Within r²SCAN, monoclinic SnAg4Pd (110) in #12 (film 7.6 angstroms in thickness) is found to have a γ_surf of 0.92 J m⁻².
Within HSE06, orthorhombic Ga3ZnY4 (010) in #44 (film 4.3 angstroms in thickness) (remark: doubtful: it includes the strain energy of another functional's geometry) is found to have a γ_surf of 1.29 J m⁻².
Within PET-MAD-S 1.6 (machine-learned potential), cubic AuSb (110) in #225 (film 8.0 angstroms in thickness) is found to have a γ_surf of 0.54 J m⁻².
Within PBEsol, monoclinic HfCu2Tl2S4 (010) in #12 (film 7.4 angstroms in thickness) is found to have a γ_surf of 0.50 J m⁻².
Within LDA, the (11-20) surface of SnSi8C in R3m (7.5 Å film) (remark: doubtful: it includes the strain energy of another functional's geometry) is found to have a γ_surf of 1.00 J m⁻².
tetragonal La2NBi (100) in #129 (film 7.2 angstroms in thickness) was studied in BLYP (remark: doubtful: it includes the strain energy of another functional's geometry), where its γ_surf equals 0.72 J m⁻².
Within PBEsol, hexagonal Ba3Na3AsSb2 (10-10) in #189 (film 7.2 angstroms in thickness) is found to have a γ_surf of 0.62 J m⁻².
Within vdW-DF3-opt1, tetragonal Cu5Rh (110) in #123 (film 7.3 angstroms in thickness) (remark: doubtful: it includes the strain energy of another functional's geometry) is found to have a γ_surf of 2.01 J m⁻².
Within HSEsol, α-Ta (001) (film 4.9 angstroms in thickness) (remark: doubtful: it includes the strain energy of another functional's geometry) is found to have a γ_surf of 2.80 J m⁻². Experiment gives Ta (bcc, Im-3m) a mean surface energy of 2.8 J/m².
Within LDA, orthorhombic AgAu2 (100) in #62 (film 11.6 angstroms in thickness) (remark: doubtful: it includes the strain energy of another functional's geometry) is found to have a γ_surf of 1.43 J m⁻².
Within PET-OMat-S (machine-learned potential), tetragonal PtZr2Ge2 (100) in #127 (film 13.1 angstroms in thickness) is found to have a γ_surf of 1.47 J m⁻².
tetragonal Pd4P (001) in #88 (film 8.3 angstroms in thickness) was studied in PBEsol, where its γ_surf equals 1.76 J m⁻².
Within PBEsol, hexagonal AuNb4SiC2 (11-20) in #187 (film 7.9 angstroms in thickness) is found to have a γ_surf of 2.61 J m⁻².
Within HSE12+SOC, the (110) surface of Ti2NbCN2 in I4mm (6.4 Å film) (remark: doubtful: it includes the strain energy of another functional's geometry) is found to have a γ_surf of 1.53 J m⁻².
Within PET-OMAD-S (machine-learned potential), tetragonal MoTa4 (100) in #87 (film 18.2 angstroms in thickness) is found to have a γ_surf of 3.10 J m⁻².
Within r²SCAN, orthorhombic GaInPSb (100) in #25 (film 6.3 angstroms in thickness) is found to have a γ_surf of 0.54 J m⁻².
tetragonal YLaO2Te (100) in #107 (film 4.0 angstroms in thickness) was studied in r²SCAN, where its γ_surf equals 0.77 J m⁻².
monoclinic MoCa2O5 (100) in #5 (film 12.9 angstroms in thickness) was studied in LAK (remark: doubtful: it includes the strain energy of another functional's geometry), where its γ_surf equals 1.15 J m⁻².
tetragonal WNb2Si2 (100) in #127 (film 6.6 angstroms in thickness) was studied in HSE06 (remark: doubtful: it includes the strain energy of another functional's geometry), where its γ_surf equals 2.61 J m⁻².
Within HSE06, tetragonal VNbB (100) in #139 (film 8.2 angstroms in thickness) (remark: doubtful: it includes the strain energy of another functional's geometry) is found to have a γ_surf of 3.59 J m⁻².
Within r²SCAN, cubic Al2FeRu (110) in #225 (film 6.2 angstroms in thickness) (remark: doubtful: it includes the strain energy of another functional's geometry) is found to have a γ_surf of 1.89 J m⁻².
rhombohedral Ga4CoRh2La (11-20) in #166 (film 10.4 angstroms in thickness) was studied in SevenNet-0 (machine-learned potential), where its γ_surf equals 1.19 J m⁻².
tetragonal HgAg2I4 (101) in #121 (film 22.6 angstroms in thickness) was studied in r²SCAN, where its γ_surf equals 0.11 J m⁻².
Within r²SCAN+SOC, the (110) surface of Ir2ZnAl in Fm-3m (8.5 Å film) is found to have a γ_surf of 2.28 J m⁻².